We ran PBEsol ΔSCF on r²SCAN+rVV10 geometries on a surface O atom (bonded to H and 2 Al, and to Al of the adsorbate; donating 2 H bonds to O; level with the adsorbate-free surface's top heavy atom) beside the adsorbed product of the step O-AlMe(OiPr)* + H2O2 → O-Al(OMe)(OiPr)* + H2O (earlier: AlMe2(OiPr) monomer binds at O-H and loses Me as CH4) on hydroxylated α-Al2O3(0001) (15.3 bridging OH/nm²) (surface coverage 0.73 nm⁻²) (remark: its lab check passed, but had no case like this; the product may have lower forms) and found that its core-level O 1s binding energy (from the vacuum level of the adsorbate-free surface, calibrated to one measured line) is 535.79 eV and its core-level O 1s binding-energy shift (relative to the substrate's own line) is 1.45 eV.
We ran HSE06 ΔSCF on r²SCAN+rVV10 geometries on a surface O atom (bonded to Hf, and to W of the adsorbate; 1.2 Å above the adsorbate-free surface's top heavy atom) beside reacted WCl6 (split into Cl5W (on Hf and O) and Cl (on Hf)) on bare monoclinic HfO2(-111) (coverage 0.76 per nm²) (remark: its lab check passed, but had no case like this; other products may be lower; less sure, as electrons probably drifted into a level that the hole pulls down) and found that its core-level O 1s binding energy (from the vacuum level of the adsorbate-free surface, calibrated to one measured line) is 536.79 eV and its core-level O 1s binding-energy shift (relative to the substrate's own line) is 1.31 eV.
When an O atom (in HO4Ru; bonded to Ru, and to Si of the surface; O-Ru 2.05 Å, O-surface Si 1.61 Å; one of 2 alike) of reacted RuO4 (split into HO3Ru (with H from the slab, on Si) and O (on Si)) on H-terminated Si(110) (one H per top-layer Si atom) (surface coverage 0.80 nm⁻²) is calculated with PBEsol ΔSCF on r²SCAN+rVV10 geometries (remark: its lab check passed, but had no case like this; other products may be lower), the core-level O 1s binding energy (from the vacuum level of the adsorbate-free surface, calibrated to one measured line) is 534.19 eV.
We ran PBEsol ΔSCF on r²SCAN+rVV10 geometries on an O atom (in C5H7O2; bonded to C, and to Sn of the surface; one of 2 alike) of reacted acetylacetone (enol) (split into C5H7O2 (on Sn) and H (on O)) on SnO2(110) (rutile, clean surface) (surface coverage 0.78 nm⁻²) (remark: its lab check passed, but had no case like this; other products may be lower) and found that its core-level O 1s binding energy (from the vacuum level of the adsorbate-free surface, calibrated to one measured line) is 537.61 eV and its core-level O 1s binding-energy shift (relative to the substrate's own line) is 0.79 eV.
We ran r²SCAN ΔSCF on r²SCAN+rVV10 geometries on an O atom (bonded to C, and to Ta of the surface; O-C 1.20 Å, O-surface Ta 2.28 Å; one of 2 alike) of intact adsorbed W(CO)6 on bare cubic TaN(100), distorted (coverage 0.65 per nm²) (remark: its lab check passed, but had no case like this; the thin slab distorts; the surface is metastable, as it has a lower form; a lower magnetic state wasn't used; the slab is probably too thin, so it may be 0.4 eV off) and found that its core-level O 1s binding energy (from the Fermi level, calibrated to one measured line) is 532.81 eV.
When an O atom (bonded to 3 Al at 1.81 to 1.84 Å; 4.4 Å into the amorphous Al2O3 from the electrode's outer plane) in a stack of a-Al2O3 between platinum (111) contacts is calculated with LAK ΔSCF on r²SCAN geometries (remark: atoms' shifts narrowly missed their lab check; one small model of the interface; the oxide's binding energies are probably too high), the core-level O 1s binding energy (from the Fermi level, calibrated to one measured line) is 531.07 eV.
When an added O atom (bonded to 4 Pt at 2.00 to 2.07 Å; 2.9 Å into the electrode from the electrode's outer plane) at interstitial O (2.9 Å into the electrode from the electrode's outer plane) in a stack of a-HfO2 between platinum (111) contacts is calculated with r²SCAN ΔSCF (remark: atoms' shifts narrowly missed their lab check; one small model of the interface; the stack has a lower, rebuilt form; includes a wider rearrangement of the stack), the core-level O 1s binding energy (from the Fermi level, calibrated to one measured line) is 530.96 eV.
When an O atom (in O3Ru; bonded to Ru, and to 2 Al of the surface; one of 2 alike) of reacted RuO4 (split into O3Ru (on Al) and O (on Al)) on bare Al(111) surface (surface coverage 0.91 nm⁻²) is calculated with PBEsol ΔSCF on r²SCAN+rVV10 geometries (remark: its lab check passed, but had no case like this; other products may be lower), the core-level O 1s binding energy (from the Fermi level, calibrated to one measured line) is 530.93 eV.
We ran HSE06 ΔSCF on r²SCAN+rVV10 geometries on an O atom (bonded to C) of intact adsorbed CO on bare, unpassivated (110) GaAs (surface coverage 0.74 nm⁻²) (remark: its lab check passed, but had no case like this; less sure, as electrons probably drifted into a level that the hole pulls down) and found that its core-level O 1s binding energy (from the vacuum level of the adsorbate-free surface, calibrated to one measured line) is 539.50 eV.
We ran r²SCAN ΔSCF on r²SCAN+rVV10 geometries on an O atom (bonded to S) of intact adsorbed SOCl2 on Ir(111), with a quarter layer of O in fcc hollows (2×2) (coverage 0.98 per nm²) (remark: at best metastable, as a reacted form is lower) and found that its core-level O 1s binding energy (from the Fermi level, calibrated to one measured line) is 530.78 eV.
When an O atom (bonded to 4 Cu of the surface) of reacted N2O (split into N2 (on Cu) and O (on Cu)) on bare Cu(100) surface (surface coverage 0.99 nm⁻²) is calculated with PBEsol ΔSCF on r²SCAN+rVV10 geometries (remark: other products may be lower), the core-level O 1s binding energy (from the Fermi level, calibrated to one measured line) is 529.59 eV.
When a surface O atom (bonded to Zn, and to Si of the adsorbate; accepting an H bond from O; level with the adsorbate-free surface's top heavy atom) beside the adsorbed product of the step O-H* + SiCl4 → O-SiCl3* + HCl on hydroxylated wurtzite ZnO(10-10), with 3.0 terminal OH, 3.0 bridging OH and 3.0 H2O per nm² of surface (surface coverage 0.75 nm⁻²) is calculated with HSE06 ΔSCF on r²SCAN+rVV10 geometries (remark: its lab check passed, but had no case like this; the product may have lower forms), the core-level O 1s binding energy (from the vacuum level of the adsorbate-free surface, calibrated to one measured line) is 535.78 eV and the core-level O 1s binding-energy shift (relative to the substrate's own line) is 0.83 eV.
We ran PBEsol ΔSCF on r²SCAN geometries on an O atom (bonded to 2 Ta at 1.88 to 1.97 Å with an angle of 138°; 2.5 Å from the defect's centre; 4.1 Å into the amorphous Ta2O5 from the electrode's outer plane) at interstitial O (1.8 Å into the amorphous Ta2O5 from the electrode's outer plane) in a stack of amorphous Ta2O5 between TiN(001) electrodes with 5.2 more O per nm² (remark: atoms' shifts narrowly missed their lab check; one small model of the interface; includes a wider rearrangement of the stack; the oxide's binding energies are probably too high) and found that its core-level O 1s binding energy (from the Fermi level, calibrated to one measured line) is 530.27 eV.
When an O atom (in OH; bonded to H, and to 2 Pd of the surface; donating an H bond to O) of reacted H2O2 (split into 2 × OH (on Pd)) on bare Pd(111) surface (surface coverage 0.95 nm⁻²) is calculated with PBEsol ΔSCF on r²SCAN+rVV10 geometries (remark: other products may be lower), the core-level O 1s binding energy (from the Fermi level, calibrated to one measured line) is 529.77 eV.
When an O atom (bonded to C, and to Ga of the surface) of intact adsorbed Mo(CO)6 on bare, unpassivated (10-10) GaN (surface coverage 1.01 nm⁻²) is calculated with HSE06 ΔSCF on r²SCAN+rVV10 geometries (remark: its lab check passed, but had no case like this), the core-level O 1s binding energy (from the vacuum level of the adsorbate-free surface, calibrated to one measured line) is 536.82 eV.
We ran PBEsol ΔSCF on r²SCAN+rVV10 geometries on a surface O atom (bonded to H and Si, and to Cu of the adsorbate; level with the adsorbate-free surface's top heavy atom) beside the adsorbed product of the step O-H* + Cu(dmap)2 → O-Cu(dmap)* + Hdmap (dmap = 1-dimethylamino-2-propoxo) on α-cristobalite SiO2(101) with 4.9 single silanols per nm² (coverage 0.61 per nm²) (remark: its lab check passed, but had no case like this; the product may have lower forms) and found that its core-level O 1s binding energy (from the vacuum level of the adsorbate-free surface, calibrated to one measured line) is 538.79 eV and its core-level O 1s binding-energy shift (relative to the substrate's own line) is 0.84 eV.
We ran r²SCAN ΔSCF on r²SCAN+rVV10 geometries on an O atom (in OH; bonded to H, and to Ti of the surface) of the adsorbed product of the step H2O → OH* + H* (H2O dissociates at a bond to H) on bare, unpassivated (100) TiN (surface coverage 0.86 nm⁻²) (remark: its lab check passed, but had no case like this; the product may have lower forms) and found that its core-level O 1s binding energy (from the Fermi level, calibrated to one measured line) is 530.71 eV.
We ran HSE06 ΔSCF on r²SCAN+rVV10 geometries on an O atom (in BClHO; bonded to H and B; donating an H bond to O) of the adsorbed product of the step O-BCl2* + H2O → O-BCl(OH)* + HCl (earlier: BCl3 binds at O-H and loses Cl as HCl) on OH-terminated amorphous InGaZnO4 (6.9 OH nm⁻²) (surface coverage 0.86 nm⁻²) (remark: its lab check passed, but had no case like this; one small patch, and a learned potential made the glass; the surface is metastable, as it has a lower form; the product may have lower forms) and found that its core-level O 1s binding energy (from the vacuum level of the adsorbate-free surface, calibrated to one measured line) is 536.84 eV and its core-level O 1s binding-energy shift (relative to the substrate's own line) is 2.31 eV.
When an O atom (bonded to 1 Hf at 2.06 Å and 3 W at 2.08 to 2.19 Å; 2.9 Å from the defect's centre; 1.3 Å outside the electrode's outer plane) at C on O's site (1.5 Å outside the electrode's outer plane) in a stack of monoclinic HfO2(010) between W(110) electrodes with 5.6 more O per nm² is calculated with LAK ΔSCF on r²SCAN geometries (remark: atoms' shifts narrowly missed their lab check; one small model of the interface; the oxide's binding energies are probably too high), the core-level O 1s binding energy (from the Fermi level, calibrated to one measured line) is 531.39 eV.
We ran HSE06 ΔSCF on r²SCAN+rVV10 geometries on an O atom (bonded to H and C, and to Ga of the surface; donating an H bond to O) of intact adsorbed MeOH on clean β-Ga2O3(010) slab (surface coverage 0.73 nm⁻²) (remark: its lab check passed, but had no case like this; the surface is metastable, as it has a lower form) and found that its core-level O 1s binding energy (from the vacuum level of the adsorbate-free surface, calibrated to one measured line) is 539.01 eV and its core-level O 1s binding-energy shift (relative to the substrate's own line) is 2.72 eV.
We ran PBEsol ΔSCF on r²SCAN+rVV10 geometries on a surface O atom (bonded to 2 Zr, and to Al of the adsorbate; 0.2 Å below the adsorbate-free surface's top heavy atom) beside the adsorbed product of the step O-H* + AlMe2Cl → O-AlMeCl* + CH4 on monoclinic ZrO2(001) hydroxylated to 7.5 bridged OH groups/nm² (surface coverage 0.93 nm⁻²) (remark: its lab check passed, but had no case like this; the product may have lower forms) and found that its core-level O 1s binding energy (from the vacuum level of the adsorbate-free surface, calibrated to one measured line) is 535.55 eV and its core-level O 1s binding-energy shift (relative to the substrate's own line) is 0.42 eV.
When an O atom (bonded to Mo; accepting an H bond from S; one of 2 alike) of intact adsorbed MoO2Cl2 on zinc-blende ZnS(110), with one H2S for each top Zn, a third of them split into SH and H (coverage 0.82 per nm²) is calculated with PBEsol ΔSCF on r²SCAN+rVV10 geometries (remark: its lab check passed, but had no case like this; the surface is metastable, as it has a lower form; less sure, as electrons probably drifted into a level that the hole pulls down), the core-level O 1s binding energy (from the vacuum level of the adsorbate-free surface, calibrated to one measured line) is 535.90 eV.
We ran RPBE ΔSCF on r²SCAN+rVV10 geometries on a surface O atom (bonded to 3 Ru, and to Nb of the adsorbate; 0.1 Å above the adsorbate-free surface's top heavy atom) beside intact adsorbed NbCl5 on (2×2)-O_hcp/Ru(0001) at θ_O = 0.25 (surface coverage 0.99 nm⁻²) (remark: its lab check passed, but had no case like this) and found that its core-level O 1s binding energy (from the Fermi level, calibrated to one measured line) is 530.98 eV.
We ran HSE06 ΔSCF on r²SCAN+rVV10 geometries on an O atom (in HO2; bonded to H and O, and to In of the surface) of the adsorbed product of the step OH* + H2O2 → OOH* + H2O on hydroxylated bixbyite In2O3(111) substrate with 3.4 × 10¹⁴ bridging OH groups/cm² (surface coverage 0.56 nm⁻²) (remark: the product may have lower forms; less sure, as electrons probably drifted into a level that the hole pulls down) and found that its core-level O 1s binding energy (from the vacuum level of the adsorbate-free surface, calibrated to one measured line) is 538.32 eV and its core-level O 1s binding-energy shift (relative to the substrate's own line) is 4.49 eV.
We ran r²SCAN ΔSCF on r²SCAN+rVV10 geometries on an O atom (bonded to Mo) of intact adsorbed MoO2Cl2 on bare Pt(111) (coverage 0.94 per nm²) (remark: its lab check passed, but had no case like this; partly dissociated, with a bond stretched by over 18%) and found that its core-level O 1s binding energy (from the Fermi level, calibrated to one measured line) is 529.53 eV.
We ran r²SCAN ΔSCF on r²SCAN+rVV10 geometries on a surface O atom (bonded to H and Ge, and to Zr of the adsorbate; 0.1 Å above the adsorbate-free surface's top heavy atom) beside the adsorbed product of the step O-H* + ZrCl4 → O-ZrCl3* + HCl on Ge(100)-(2×1), with one OH and one H on each dimer, and every OH on the same side of the row (coverage 0.78 per nm²) (remark: its lab check passed, but had no case like this; the product may have lower forms) and found that its core-level O 1s binding energy (from the vacuum level of the adsorbate-free surface, calibrated to one measured line) is 536.94 eV.
We ran HSE06 ΔSCF on r²SCAN+rVV10 geometries on an O atom (in C2H5O; bonded to C, and to C of the surface) of reacted EtOH (split into C2H5O (on C) and H (on C)) on bare diamond(100), with symmetric dimers (2×1) (coverage 0.99 per nm²) (remark: other products may be lower) and found that its core-level O 1s binding energy (from the vacuum level of the adsorbate-free surface, calibrated to one measured line) is 537.85 eV.
When an O atom (bonded to 2 Zr at 1.91 to 2.05 Å with an angle of 139°; 1.6 Å from the defect's centre; 2.6 Å into the monoclinic ZrO2(010) from the electrode's outer plane) at an O vacancy (4.2 Å into the monoclinic ZrO2(010) from the electrode's outer plane) in a stack of monoclinic ZrO2(010) between TiN(001) electrodes with 5.5 more O per nm² is calculated with r²SCAN ΔSCF (remark: atoms' shifts narrowly missed their lab check; one small model of the interface; the oxide's binding energies are probably too high), the core-level O 1s binding energy (from the Fermi level, calibrated to one measured line) is 530.63 eV.
We ran PBEsol ΔSCF on r²SCAN+rVV10 geometries on an O atom (in CHO2; bonded to C, and to Y of the surface) of reacted HCOOH (split into CHO2 (on Y) and H (on O)) on bixbyite-phase Y2O3 (111) surface after fluorination (3.1 × 10¹⁴ bridging F atoms/cm²) (surface coverage 0.52 nm⁻²) (remark: its lab check passed, but had no case like this; other products may be lower) and found that its core-level O 1s binding energy (from the vacuum level of the adsorbate-free surface, calibrated to one measured line) is 537.09 eV and its core-level O 1s binding-energy shift (relative to the substrate's own line) is 2.87 eV.
We ran PBEsol ΔSCF on r²SCAN+rVV10 geometries on a surface O atom (bonded to 3 La, and to Hf of the adsorbate; 0.3 Å below the adsorbate-free surface's top heavy atom) beside the adsorbed product of the step O-H* + O-Hf(C5H5)(NMe2)2* → (O)2Hf(C5H5)(NMe2)* + HNMe2 (earlier: HfCp(NMe2)3 binds at O-H and loses NMe2 as HNMe2) on hydroxylated hexagonal La2O3(0001), with 10.0 OH per nm² (coverage 0.83 per nm²) (remark: its lab check passed, but had no case like this; one of several forms of this termination; the surface is metastable, as it has a lower form; the product may have lower forms; a little less sure, as it converged slowly) and found that its core-level O 1s binding energy (from the vacuum level of the adsorbate-free surface, calibrated to one measured line) is 533.20 eV.
We ran PBEsol ΔSCF on r²SCAN+rVV10 geometries on a surface O atom (bonded to 4 Mg, and to Al of the adsorbate; 0.3 Å above the adsorbate-free surface's top heavy atom) beside the adsorbed product of the step AlMe3 → AlMe2* + Me* on bare, unpassivated (100) MgO (surface coverage 0.71 nm⁻²) (remark: its lab check passed, but had no case like this; the product may have lower forms) and found that its core-level O 1s binding energy (from the vacuum level of the adsorbate-free surface, calibrated to one measured line) is 534.59 eV and its core-level O 1s binding-energy shift (relative to the substrate's own line) is 0.55 eV.
We ran PBEsol ΔSCF on r²SCAN+rVV10 geometries on an O atom (bonded to H and C; donating 2 H bonds to O) of intact adsorbed acetylacetone (enol) on bare, unpassivated (111) Cu2O (surface coverage 0.81 nm⁻²) (remark: its lab check passed, but had no case like this; another termination may be more stable; the surface is metastable, as it has a lower form; includes a rearrangement of the slab; less sure, as electrons probably drifted into a level that the hole pulls down) and found that its core-level O 1s binding energy (from the vacuum level of the adsorbate-free surface, calibrated to one measured line) is 538.64 eV and its core-level O 1s binding-energy shift (relative to the substrate's own line) is 2.64 eV.